At the r2SCAN ΔSCF level, the As–Be complex (As(B)–Be(B)) in cubic BAs (F4̄3m, cubic) (charge +1, atom: As with 4 As at 2.34 to 2.36 Å, part of the defect) (remark: such values missed their lab check; one k-point can split like atoms by about 0.3 eV) shows an As 3d core-level shift relative to the perfect crystal of 1.31 eV, an initial-state contribution to the As 3d core-level shift relative to the perfect crystal of 1.71 eV and a final-state term of the As 3d CLS (referenced to the defect-free bulk) of -0.40 eV.
At the r2SCAN level, Nb at the Cu/TiN coincidence phase boundary with (111) planes facing each other and Ti-terminated TiN (substituting on the most open Cu site, one solute atom per 0.66 nm², matched at 4:3 surface cells, rotated by 30°, TiN strained by -2.4% and -2.4%) (remark: not checked against measurements; an idealized interface, with no sites tried inside the TiN) shows a segregation energy ΔE_seg from a bulk Cu substitutional site (negative if bound) of -0.63 eV.
At the r2SCAN+rVV10 with HSE06 band edges level, a Cu-for-Mo substitution (Cu(Mo)) in 2H-MoSe₂ (P6₃/mmc, hexagonal) (remark: this method missed its lab check) shows a q_min (lowest stable charge state) of -2 e.
According to HSE06 on r2SCAN geometries, an O atom (bonded to 1 In, 1 Ga and 1 Zn; 2.80 Å from the defect) at an O vacancy holding one H (charge -1; as H on metal; the missing O was bonded to 1 Ga and 2 Zn; nearest metals Zn at 1.2 Å, Zn at 1.8 Å, Ga at 1.9 Å, Zn at 3.3 Å and Ga at 3.8 Å) in amorphous InGaZnO₄ with a low mass density of 5.53 g cm⁻³ (remark: such values missed their lab check; a learned potential made the glass; it may ionize in a larger cell; metals trap two of the electrons, and in HSE06 such forms are almost never as stable as charge +1) has a ¹⁷O QCC (C_Q) of 5.69 MHz.
According to r2SCAN, H in an interstitial position (Hᵢ) in Rh (Fm3̄m, cubic) (108-site supercell) has a partial charge on hydrogen from Bader analysis of -0.08 e, a d_min(H-Rh) of 1.94 Å, a CN(H) of 6, a V_rel of 2.5 Å3 and a mean diagonal elastic dipole component (P11 + P22 + P33)/3 of 4.4 eV.
At the PBE0-D3(BJ)/SMD//B3LYP-D4 level, H₂O₂-mediated oxidation of the silicon model compound Si(SiH₃)₃–H at the Si–H bond in aqueous solution (2 further explicit waters, etchant at 1 mol/L, multistep oxidation) (remark: this method missed its lab check) shows a relative Gibbs energy of the pre-reactive complex (25 °C, separated reactants as zero) of 26.0 kJ/mol, a Gibbs energy of activation Δ‡G for TS1 measured from the isolated reactants (formation of the Si-O bond, 25 °C) of 127.0 kJ/mol, a ΔGIM relative to the sum of the isolated reactants (adduct intermediate, T = 25 °C) of 117.1 kJ/mol, a ΔG‡ of TS2 measured from the separated reactants at 25 °C (H–O formation with Si–H and O–O scission) of 130.5 kJ/mol and a Gibbs energy ΔG of the post-reactive complex relative to the reactants at infinite separation (25 °C) of -380.2 kJ/mol.
At the DLPNO-CCSD(T)/CBS//B3LYP-D4 plus ωB97M-V/SMD solvation level, H2O attack and B-N bond breaking in B(NH₂)(OH)-NHB(NH₂)₂ (cluster representing boron nitride), in water (3 further explicit waters, in pure water, an alternative to the lowest path found, associative path) (remark: this method missed its lab check) shows a largest free energy barrier at 25 °C measured from the reactants or any preceding minimum of 100.3 kJ/mol.
At the PBEsol on HSE06 geometries level, a Tc dopant on a Ga site in beta-gallia (charge +1, spin 3/2, on the Ga site with 6 O at a mean 2.00 Å, about Cs symmetry, nucleus: Ga with 4 O at 1.82 to 1.86 Å, 3.38 Å from the atom with the most spin, mean of 2 alike, the lower in isotropic coupling's size of 2 such) shows a ⁶⁹Ga quadrupolar coupling constant CQ of -20.2 MHz and a N↑ − N↓ in the atom's Voronoi cell of 0.006 electrons.
According to HSE06, a P-for-Al substitution (P(Al)) in ordered In₀.₂₅Al₀.₇₅As (P4̄3m, cubic) (an ordered alloy, with the pure elements as reservoirs) (remark: not checked against measurements) has a formation energy E_f of the defect with charge -2 for a Fermi level at the top of the valence band of 7.10 eV.
At the r2SCAN+rVV10 level, pyridine adsorbed on β-Si3N4(0001) with 6.0 Cl and 6.0 NH per nm² (coverage 0.67 per nm², intact) shows a surface preparation energy (distortion to the adsorption geometry) of 0.00 eV, a deformation energy of the adsorbate of 0.00 eV, an interaction energy between the deformed adsorbate and the deformed surface of -0.33 eV and a nonlocal dispersion contribution to the adsorption energy of -0.22 eV.
At the ωB97M-V/C-PCM//B3LYP-D4 with no outer waters level, the aqueous complexation reaction [Hf(OH)₆]²⁻ + C₇H₆O₃ = [Hf(C₇H₄O₃)(OH)₄]²⁻ + 2 H₂O (ligand, in any protonation state: salicylate) (remark: not checked against measurements, and ωB97M-V/SMD's mean absolute error on binding constants is 9.3 log units) shows a log K at 25 °C of 17.2.
At the PBEsol on HSE06 geometries level, the Sr–Sr complex (Sr(Hf)–Sr(Hf)) in o-HfO₂ (Pca2₁, orthorhombic) (charge 0, spin 1, about C1 symmetry) (remark: the electron may be partly the host's own) shows a spin population summed over all Hf atoms of -0.03 electrons, a spin population summed over all O atoms of 2.00 electrons and a spin population summed over all Sr atoms of 0.03 electrons.
According to r2SCAN on HSE06 geometries, the Cl–Ta complex (Cl(O)–Ta(Zr)) in baddeleyite (ZrO₂) (charge -1, spin 1/2, on the O site with 3 Zr at a mean 2.09 Å, about C1 symmetry, nucleus: Zr with 7 O at 2.07 to 2.30 Å, 3.39 Å from the atom with the most spin) (remark: this charge is never the stable one) has a N↑ − N↓ in the atom's Voronoi cell of 0.005 electrons.
At the B2GP-PLYP-D3(BJ)//ωB97X-D3(BJ) level, gaseous Rh(NH2)2 (name: diamidorhodium) (remark: not checked against measurements; a ground state's spin is unsure; this method's vertical and adiabatic electronic energies are in an impossible order, so at least one is poor) shows an electron affinity (adiabatic) of 1.23 eV.
According to DD-RSH-CAM, Ca on B's site in Al7BN8 (Cm) (an ordered alloy) (remark: this method missed its lab check on levels) has an emission FWHM at 300 K for electron capture in charge state 0 of 0.65 eV.
At the harmonic transition-state theory on rev-vdW-DF2 level, the reaction Ru(EtCp)(dmpd)* → Ru(dmpd)* + (EtCp)* on Ru(10-15) precovered with 1.2 dmpd per nm² (1.69 nm² cell, dmpd: 2,4-dimethylpentadienyl) (remark: this method missed its lab check on clean surfaces' barriers; the barrier may be far too high, as the path may not begin at the reactant's lowest pose; may be too fast, as any rise to the separated fragments isn't counted) shows a decadic logarithm of the forward rate coefficient in s⁻¹ at 200 °C of 7.2, a decadic logarithm of the forward rate coefficient in s⁻¹ at 300 °C of 8.2, a decadic logarithm of the forward rate coefficient in s⁻¹ at 400 °C of 8.9 and a log10 of the probability of reaction per impinging gas molecule at 300 °C, provided the layer does not block it of 0.0.
According to CCSD(T)//ωB97X-D3(BJ), the gas-phase reaction e + WF₅(NH₂) → NH₂⁺ + WF₅ + 2e (remark: not checked against measurements) has a thermochemical threshold at 0 K of 14.50 eV.
According to LDA on r2SCAN+rVV10 geometries, an unsupported (100) nanosheet comprising 6 cationic layers of orthorhombic Pca21-HfO₂ (polar axis c, 1×2 cell, bare, doped with 1 Mg for Hf and 1 O vacancy per 51 Å² cell, dopants in the second cation layer) (remark: not checked against measurements) has a solution energy of Mg taking up rock-salt MgO and giving off monoclinic HfO₂ of 0.799 eV per Mg and a change in vacuum-level offset upon doping (face nearer the dopants minus far face) of 0.17 eV.
According to r2SCAN+rVV10, antipolar orthorhombic HfO₂ (space group Pbca) in which lanthanum and yttrium substitute for 3.12% and 3.12% of the cations, respectively, and 1.56% of the oxygen sites are left empty to compensate (stress-free, one quasi-random Hf30LaYO63 cell) has a Q_Bader(La), mean of 2.12 e, a Q_Bader(Hf), mean of 2.73 e, a Q_Bader(Y), mean of 2.25 e and a Q_Bader(O), mean of -1.37 e.
At the r2SCAN+rVV10 on rev-vdW-DF2 geometries level, an ordered monolayer of the carboxylic acid C12H22O2 (R-COOH → RCOO* + ½ H2, R = undec-10-enyl) on clean (110) facet of NiAl (3.46 molecules per nm², 2 per cell) (remark: not checked against measurements) shows a monolayer formation energy per molecule from the uncoated substrate and the vapor (negative values favorable) of -2.28 eV and a Φ_bare of 4.86 eV.
According to rev-vdW-DF2, a bilayer of MoSiGeN4 (N-Si-N-Mo-N-Ge-N from the bottom) on WSi2N4 sliding from AbBcBbA BcCaCcB to AbBcBbA CaAbAaC stacking (sites lettered from the bottom, anions in capitals, strained to a common lattice) (remark: not checked against measurements) has an a of 2.931 Å, an electrostatic potential step change (top − bottom, in vacuum) of -301.3 mV, a switchable 2D polarization (half the absolute change in out-of-plane dipole moment per unit area) of 1.334 pC/m and a peak interlayer shear stress (out of AbBcBbA BcCaCcB stacking) of 490 MPa.
At the B3LYP-D4/C-PCM level, the second intermediate on the aqueous HF + H₃O⁺ pathway for breaking the Si-O bond of the Si(OH)₃-OSi(OH)₂F cluster representing SiO₂ (3 further explicit waters, etchant at 1 mol/L, its parts already together, associative path; at this point: adduct) shows a length of the Si–O bond to the leaving group of 1.961 Å, a d(Si–F) of the new bond of 1.657 Å and an angle between the newly bound group and the leaving group at the reaction center of 176 °.
According to RPBE, Th replacing Ir at the Σ5 [001](310) symmetrical tilt boundary of fcc Ir (one Th atom per 0.23 nm² of boundary, pulled along its normal at 0 K with the lateral lattice held, 44-site bicrystal 3.9 Å across at its narrowest with boundaries 14 Å apart) (remark: not checked against measurements; usually a few % past an instability) has a theoretical tensile strength (peak normal stress) of 21.4 GPa.
At the r2SCAN+rVV10 level, a substrate-free film of 6 cation layers cut parallel to (0001) from a wurtzite-type GaN crystal (P63mc) (2×2 cell, with 2 × (Cl⁻ added on the positive face and H⁺ added on the negative face) per 35 Å² cell) (remark: not checked against measurements) shows a fraction of the bulk polar displacement present at the slab centre, along the bulk polar direction of 86 %, an in-plane cation–anion polar displacement magnitude δ∥ at the film center of 0.000 Å and a cation off-centering with respect to the anion sublattice in the middle of the film, toward the positive face of 0.549 Å.